Calculated properties

formula & case & theory & remark & critical defect concentration for a 10% drop in κL at 300 K [per cm³] & critical defect concentration for a 50% drop in κL at 300 K [per cm³] \\
\hline
3C-SiC & Cl-on-C substitution, +3 charge state, excluding phonon scattering by free carriers & HSE06 (partly with r2SCAN force constants) + T-matrix and Boltzmann transport & the same calculation in r2SCAN missed its lab check on dopants that give free carriers; the defect's scattering is probably a little low; may not be converged in the phonon mesh; from a small supercell, whose images affect the defect strongly & 4.7e+18 & 9.3e+19 \\